| Formula | Space group | System | Method | Remark | Result |
|---|---|---|---|---|---|
| Li2In3Sn2Pb | Pmmm | - | WC | - | DOS at the Fermi level 0.446 states/eV per atom |
| C15 TiCo2 | Fd-3m | - | r2SCAN | - | DOS at the Fermi level 1.398 states/eV per atom |
| Zr2CN | P4/mmm | +2.25% uniaxial deformation along [100], cell otherwise fixed | PBEsol | - | DOS at the Fermi level 0.246 states/eV per atom; mean Fermi velocity ⟨vF⟩ 7.887 10⁵ m/s; total energy per atom referenced to zero strain 8.935 meV/atom; uniaxial tensile stress (negative in compression) 10.17 GPa |
| MgSc2NbO6 | R32 | - | PBEsol | - | DOS at the Fermi level 0.414 states/eV per atom |
| Ge2Ga2Te5 | P-3m1 | at 1 GPa | rVV10 | - | DOS at the Fermi level 0.413 states/eV per atom |
| epsilon-Mn | - | - | PBEsol | doubtful | DOS at the Fermi level 1.235 states/eV per atom; mean Fermi velocity ⟨vF⟩ 3.043 10⁵ m/s |
| Mn2Fe2Ni | Fmm2 | - | LDA | - | DOS at the Fermi level 1.606 states/eV per atom; degree of spin polarisation around EF 26.70 %; highest spin moment of any atom 2.347 μB |
| Sc2Zn2CP2 | P-6m2 | under biaxial strain of -3.6% in the (0001) plane, other dimensions fixed | PBE | - | DOS at the Fermi level 0.188 states/eV per atom; total energy per atom referenced to zero strain 36.30 meV/atom; average in-plane stress (tensile positive) -10.16 GPa |
| Cs2ZrF4I2 | P4/mmm | cell parameters taken from Cs2ZrF4Br2 | vdW-DF-C09 | - | DOS at the Fermi level 0.436 states/eV per atom |
| VWSb2 | P-3m1 | - | PBE | doubtful | DOS at the Fermi level 0.889 states/eV per atom |
| MoReTe4 | P-6m2 | - | LDA | - | DOS at the Fermi level 0.632 states/eV per atom; highest spin moment of any atom 0.000 μB |
| Fe5Co2Ni3 | P4/mmm | - | r2SCAN | - | DOS at the Fermi level 0.818 states/eV per atom; degree of spin polarisation around EF -65.16 %; highest spin moment of any atom 2.993 μB |